Calculated properties

Q: What does rev-vdW-DF2 give for atomic Cl adsorbed on Mo(321) precovered with 23.4 B per nm² (1.11 nm² cell) (remark: this method missed its lab check on clean surfaces; the surface itself rearranges; the layer rearranges into a lower form than its reference)?
A: The adsorption energy (negative if bound) is -3.06 eV and the change in adsorption energy from the clean surface (positive if weaker) is 1.64 eV.

Q: What does rev-vdW-DF2 give for O2 on O-precovered Ir(111) (9.7 O/nm²) (slab area 1.03 × 10⁻¹⁴ cm² per cell) (remark: this method missed its lab check on clean surfaces; the layer rearranges into a higher form than its reference, and a lower one may exist; the search may have missed a lower arrangement of the layer)?
A: The adsorption energy (negative if bound) is -0.51 eV and the change in adsorption energy from the clean surface (positive if weaker) is 1.08 eV.

Q: What does vdW-DF2 give for CH2F2 adsorbed on TiN(111), with a full layer of NH in the places of the next N (coverage 1.08 per nm², intact) (remark: not checked against measurements; an idealized termination)?
A: The adsorption energy (negative if bound) is -0.23 eV.

Task: estimate the rev-vdW-DF2//r²SCAN+rVV10 result for Si2Cl6 adsorbed on β-Si3N4(0001) with 6.0 F and 6.0 NH per nm² (coverage 0.67 per nm², intact) (remark: not checked against measurements).
Answer: adsorption energy (negative if bound) -0.48 eV

Task: estimate the r²SCAN+rVV10 result for atomic oxygen on clean a-HfO2 (adsorbate density 0.84 nm^-2) (remark: not checked against measurements; one small patch, and a learned potential made the glass).
Answer: adsorption energy (negative if bound) -2.85 eV and adsorption energy (against half a free O2 molecule) -0.01 eV

Task: estimate the r²SCAN+rVV10 result for CH3I adsorbed on α-cristobalite SiO2(101) with 4.9 single silanols per nm² (coverage 0.61 per nm², intact) (remark: this method missed its lab check).
Answer: adsorption energy (negative if bound) -0.44 eV

Q: What does r²SCAN+rVV10 give for SiH4/H:4H-SiC(0001), with each top-layer Si bonded to a single H (undissociated, 1.02 molecules/nm²) (remark: not checked against measurements)?
A: The adsorption energy (negative if bound) is -0.13 eV.

Task: estimate the r²SCAN+rVV10 result for AlMe3 adsorbed on bare Ge(100), with buckled dimers (p(2×2)) (undissociated, 0.78 molecules/nm²) (remark: this method missed its lab check; counts from the monomer, though the vapour can be largely dimers; at best metastable, as a reacted form is lower in r2SCAN+rVV10).
Answer: adsorption energy (negative if bound) -0.82 eV

Task: estimate the rev-vdW-DF2 result for HCN adsorbed on Si-terminated Mo5Si3(110) (remark: this method missed its lab check).
Answer: adsorption energy (negative if bound) -1.65 eV and formation energy (against CH4(g), NH3(g) and H2(g)) 1.56 eV

Task: estimate the rev-vdW-DF2 result for CH4 adsorbed on the mixed aluminum/nickel-terminated (110) face of NiAl already covered with 8.5 CH3 species per square nanometer (slab area 0.94 × 10⁻¹⁴ cm² per cell) (remark: this method missed its lab check on clean surfaces).
Answer: adsorption energy (negative if bound) -0.13 eV and change in adsorption energy from the clean surface (positive if weaker) -0.02 eV

Q: What does RPBE-D3//r²SCAN+rVV10 give for SiMe2(NMe2)2 adsorbed on hydroxylated rutile SnO2(110), with 4.7 terminal OH and 4.7 bridging OH per nm² (undissociated, 0.78 molecules/nm²) (remark: not checked against measurements; depends on the slab's thickness)?
A: The adsorption energy (negative if bound) is -0.74 eV.

Q: What does ωB97M-V//r²SCAN+rVV10 give for Zr(NMe2)4 adsorbed on amorphous Al2O3 with 7.2 F per nm² (undissociated, 0.45 molecules/nm²) (remark: not checked against measurements; one small patch, and a learned potential made the glass; the surface is metastable, as it has a lower form; a bond of the surface opens)?
A: The adsorption energy (negative if bound) is -3.21 eV.

Task: estimate the r²SCAN+rVV10//rev-vdW-DF2 result for MoBr4 on the Mo/Si-terminated (110) surface of tetragonal MoSi2 (remark: the same calculation in rev-vdW-DF2 missed its lab check).
Answer: adsorption energy (negative if bound) -5.47 eV and formation energy (against Mo(s), HBr(g) and H2(g)) -6.70 eV

Q: What does HSE06-D3//r²SCAN+rVV10 give for H2O on C-type (bixbyite) Y2O3(111) after fluorination to 3.1 bridging F per square nanometre (undissociated, 0.52 molecules/nm²) (remark: not checked against measurements)?
A: The adsorption energy (negative if bound) is -1.12 eV.

Q: What does rev-vdW-DF2//r²SCAN+rVV10 give for atomic Cl adsorbed on Si(100)-(2×1), with one OH and one H on each dimer, and every OH on the same side of the row (coverage 0.85 per nm²) (remark: not checked against measurements; a bond of the surface opens)?
A: The adsorption energy (negative if bound) is -2.12 eV and the adsorption energy (against half a free Cl2 molecule) is -0.71 eV.

Task: estimate the ωB97M-V//r²SCAN+rVV10 result for C2H4 adsorbed on hydroxylated wurtzite ZnO(10-10), with 3.0 terminal OH, 3.0 bridging OH and 3.0 H2O per nm² (coverage 0.75 per nm², intact) (remark: not checked against measurements).
Answer: adsorption energy (negative if bound) -0.32 eV